Computed values

At the rev-vdW-DF2//r²SCAN+rVV10 level, the reaction H(g) → H(surface) on initially bare Ir(100), after adsorbing 13.6 H per nm² (1.18 nm² cell) (remark: r2SCAN+rVV10 missed its lab check) shows an average reaction energy from zero to this coverage of -3.10 eV.

At the harmonic transition-state theory on r²SCAN+rVV10//rev-vdW-DF2 level, CCCCC(ads) → CCC(ads) + C2(ads) on RuAl(100) with Al termination (remark: the same calculation in rev-vdW-DF2 missed its lab check on barriers) shows a log10(k_f/s⁻¹) at 200 °C of -1.5, a log10(k_f/s⁻¹) at 300 °C of 1.0, a log10(k_f/s⁻¹) at 400 °C of 2.8 and a log10 of the site-normalized backward rate constant in s⁻¹ at unit coverages, 300 °C of 6.8.

According to RPBE//rev-vdW-DF2, the reaction SiH2* → SiH* + H* on Ru(0001) has an E_a from the adsorbed reactant of 0.03 eV.

According to r²SCAN+rVV10, Cl/Si(100), coverage 8.5 Cl nm⁻², adsorbed on the clean p(2×2) buckled-dimer reconstruction (simulation cell with a 1.18 nm² cross-section parallel to the surface) (remark: a rebuilt layer, which a real surface needn't reach) has a Bader charge before modification (mean), lifted surface Si bonded to 3 added Cl of -0.36 e and a ⟨q_Bader⟩ after modification, lifted surface Si bonded to 3 added Cl of 2.14 e.